vacancy-compensated Ca-doped zinc-blende Al<sub>0.75</sub>Sc<sub>0.25</sub>N (6.25% of cation sites substituted, 2.08% of N sites vacant), unstressed, disorder represented by a single Al<sub>33</sub>Sc<sub>12</sub>Ca<sub>3</sub>N<sub>47</sub> quasirandom cell / r2SCAN+rVV10 / average volume per cation: 23.32 Å3
polar o-phase of HfO<sub>2</sub> (Pca2₁), (111) film, biaxial in-plane strain of +3% / r2SCAN+rVV10 / average volume per cation: 34.27 Å3 / average polar anion displacement relative to the fluorite structure: 0.247 Å / σ<sub>in</sub>-plane, mean (+ tensile, − compressive): 9.4 GPa
polar orthorhombic (Pca21) HfO<sub>2</sub> with Ce on 3.12% of the cation sites, zero stress, single Hf<sub>31</sub>CeO<sub>64</sub> SQS cell, homogeneous polarization switching with polar and spacer layers interchanged / r2SCAN+rVV10 (remark: another path to the same state is lower) / V‡ per cation site: 35.43 Å3 / calculated bandgap (at the transition state): 2.55 eV
O-deficient orthorhombic Pca2_1 Hf<sub>0.25</sub>Zr<sub>0.75</sub>O<sub>2</sub> with uncompensated vacancies on 6.25% of the O sites, zero pressure, single Zr<sub>24</sub>Hf<sub>8</sub>O<sub>60</sub> SQS realization, uniform (no nucleation or domain walls) switching via Pbcm with through-plane O displacement past the cations / r2SCAN+rVV10 / V‡ per cation site: 32.27 Å3 / calculated bandgap (at the transition state): 1.51 eV
Hf<sub>0.5</sub>Zr<sub>0.5</sub>O<sub>2</sub>:Lu (Pca2₁, 12.5% cation-site substitution, 3.12% of O sites vacant for charge balance), unstressed, disorder represented by a single Hf<sub>14</sub>Zr<sub>14</sub>Lu<sub>4</sub>O<sub>62</sub> quasirandom cell / r2SCAN+rVV10 / average volume per cation: 33.95 Å3 / average polar anion displacement relative to the fluorite structure: 0.235 Å
t-ZrO<sub>2</sub>:Lu (P42/nmc) with 6.25% Lu on the cation sublattice and 1.56% charge-compensating V_O on the O sublattice, in-plane cell vectors of the polar phase's (001) plane scaled by 0% biaxial strain, own orientation of lowest energy, one special quasi-random Zr<sub>30</sub>Lu<sub>2</sub>O<sub>63</sub> cell / r2SCAN+rVV10 / average volume per cation: 34.01 Å3 / σ<sub>in</sub>-plane, mean (+ tensile, − compressive): 2.1 GPa
t-HfO<sub>2</sub>:Er (P42/nmc) with 6.25% Er on the cation sublattice and 1.56% charge-compensating V_O on the O sublattice, in-plane cell vectors of the polar phase's (111) plane scaled by +2% biaxial strain, own orientation of lowest energy, one special quasi-random Hf<sub>30</sub>Er<sub>2</sub>O<sub>63</sub> cell / r2SCAN+rVV10 (remark: the tetragonal cell is distorted, and is tetragonal only on average) / average volume per cation: 33.71 Å3 / σ<sub>in</sub>-plane, mean (+ tensile, − compressive): 2.2 GPa
polar orthorhombic (Pca21) ZrO<sub>2</sub> with Ti on 6.25% of the cation sites, biaxially strained (0%) (111) film, single Zr<sub>30</sub>Ti<sub>2</sub>O<sub>64</sub> SQS, coherent polarization reversal by exchange of the polar and nonpolar spacer layers / r2SCAN+rVV10 (remark: the band's highest image may be no saddle) / V‡ per cation site: 33.70 Å3 / calculated bandgap (at the transition state): 3.58 eV
GaN (wurtzite), Mg content 25% and Ti content 25% of cation sites, fully relaxed, one Ga<sub>24</sub>Mg<sub>12</sub>Ti<sub>12</sub>N<sub>48</sub> SQS, lowest unconstrained polarization switching pathway found for 48 f.u. / r2SCAN+rVV10 / V‡ per cation site: 24.27 Å3 / c/a ratio at the saddle point: 1.596 / calculated bandgap (at the transition state): 1.84 eV
polar orthorhombic (Pca21) Hf<sub>0.5</sub>Zr<sub>0.5</sub>O<sub>2</sub> with Ti on 6.25% of the cation sites, biaxially strained (-1%) (111) film, single Hf<sub>15</sub>Zr<sub>15</sub>Ti<sub>2</sub>O<sub>64</sub> SQS, coherent polarization reversal by exchange of the polar and nonpolar spacer layers / r2SCAN+rVV10 (remark: another path to the same state is lower) / V‡ per cation site: 34.24 Å3 / calculated bandgap (at the transition state): 3.81 eV
polar orthorhombic (Pca21) ZrO<sub>2</sub> with Ge on 6.25% of the cation sites, zero stress, single Zr<sub>30</sub>Ge<sub>2</sub>O<sub>64</sub> SQS cell, homogeneous polarization switching with polar and spacer layers interchanged / r2SCAN+rVV10 / V‡ per cation site: 33.85 Å3 / calculated bandgap (at the transition state): 4.53 eV
polar orthorhombic (Pca21) HfO2 with Ba on 3.12% of the cation sites and compensating vacancies on 1.56% of the O sites, (001) film at -3% biaxial strain, one quasi-random Hf31BaO63 cell / r2SCAN+rVV10 / average volume per cation: 32.09 Å3 / average polar anion displacement relative to the fluorite structure: 0.313 Å / σ<sub>in</sub>-plane, mean (+ tensile, − compressive): -15.1 GPa
AlN (wurtzite), Zn content 8.33% and V content 4.17% of cation sites, unstressed, disorder represented by a single Al<sub>42</sub>Zn<sub>4</sub>V<sub>2</sub>N<sub>48</sub> quasirandom cell / r2SCAN+rVV10 / average volume per cation: 21.05 Å3 / axial ratio: 1.603 / mean dimensionless internal parameter, u: 0.3815
ZrO<sub>2</sub>:Y (Pca2₁, 6.25% cation-site substitution, 1.56% of O sites vacant for charge balance), (001) film biaxially strained by +1%, one Zr<sub>30</sub>Y<sub>2</sub>O<sub>63</sub> SQS, P reversal in 32 f.u., lowest path found, path unconstrained / r2SCAN+rVV10 / V‡ per cation site: 34.93 Å3 / calculated bandgap (at the transition state): 4.03 eV
wurtzite GaN alloyed with Lu at 16.7% of the cation sites, unstressed, disorder represented by a single Ga<sub>40</sub>Lu<sub>8</sub>N<sub>48</sub> quasirandom cell / r2SCAN+rVV10 / average volume per cation: 24.14 Å3 / axial ratio: 1.601 / mean dimensionless internal parameter, u: 0.3812
Hf<sub>0.5</sub>Zr<sub>0.5</sub>O<sub>2</sub>:Y (6.25 cat%) in the monoclinic P21/c phase with compensating V_O on 1.56% of sites, in-plane cell vectors of the polar phase's (001) plane scaled by -3% biaxial strain, own orientation of lowest energy, one special quasi-random Hf<sub>15</sub>Zr<sub>15</sub>Y<sub>2</sub>O<sub>63</sub> cell / r2SCAN+rVV10 / average volume per cation: 33.68 Å3 / σ<sub>in</sub>-plane, mean (+ tensile, − compressive): -14.5 GPa
GaN (wurtzite), Ca content 4.17% and Nb content 2.08% of cation sites, fully relaxed, one Ga<sub>45</sub>Ca<sub>2</sub>NbN<sub>48</sub> SQS, lowest unconstrained polarization switching pathway found for 48 f.u. / r2SCAN+rVV10 / V‡ per cation site: 23.75 Å3 / c/a ratio at the saddle point: 1.641 / calculated bandgap (at the transition state): 1.99 eV
Lu/Nb co-substituted Pca2₁ ZrO<sub>2</sub> (Lu on 12.5% of cation sites, Nb on 12.5% of cation sites), zero stress, single Zr<sub>24</sub>Lu<sub>4</sub>Nb<sub>4</sub>O<sub>64</sub> SQS cell, homogeneous polarization switching with polar and spacer layers interchanged / r2SCAN+rVV10 (remark: another path to the same state is lower) / V‡ per cation site: 36.44 Å3 / calculated bandgap (at the transition state): 3.92 eV
wurtzite GaN with Mg on 25% of the cation sites and Si on 25% of the cation sites, stress-free, one quasi-random Ga24Mg12Si12N48 cell / r2SCAN+rVV10 / average volume per cation: 22.00 Å3 / axial ratio: 1.610 / mean dimensionless internal parameter, u: 0.3791
polar orthorhombic (Pca21) HfO<sub>2</sub> with Ce on 6.25% of the cation sites, (111) film, -1% biaxial strain, Hf<sub>30</sub>Ce<sub>2</sub>O<sub>64</sub> SQS cell, homogeneous polarization switching via the tetragonal phase / r2SCAN+rVV10 / V‡ per cation site: 33.41 Å3 / calculated bandgap (at the transition state): 2.69 eV
wurtzite GaN alloyed with Sc at 16.7% of the cation sites, (0001) film biaxially strained by +2%, one Ga<sub>40</sub>Sc<sub>8</sub>N<sub>48</sub> SQS, P reversal in 48 f.u., lowest path found, path unconstrained / r2SCAN+rVV10 / V‡ per cation site: 24.32 Å3 / c/a ratio at the saddle point: 1.563 / calculated bandgap (at the transition state): 2.22 eV
polar orthorhombic (Pca21) HfO2 with Al on 12.5% of the cation sites and Ta on 12.5% of the cation sites, stress-free, one quasi-random Hf24Al4Ta4O64 cell / r2SCAN+rVV10 / average volume per cation: 32.62 Å3 / average polar anion displacement relative to the fluorite structure: 0.212 Å
Al,Ge-codoped t-Hf<sub>0.5</sub>Zr<sub>0.5</sub>O<sub>2</sub> (P42/nmc) with 12.5% Al and 6.25% Ge on the cation sublattice and 3.12% of O sites vacant for charge compensation, unstressed, disorder represented by a single Hf<sub>13</sub>Zr<sub>13</sub>Al<sub>4</sub>Ge<sub>2</sub>O<sub>62</sub> quasirandom cell / r2SCAN+rVV10 (remark: the tetragonal cell is distorted, and is tetragonal only on average) / average volume per cation: 32.63 Å3
NaCl-type AlN with In substituting 4.17% of the cations, unstressed, disorder represented by a single Al<sub>46</sub>In<sub>2</sub>N<sub>48</sub> quasirandom cell / r2SCAN+rVV10 / average volume per cation: 16.82 Å3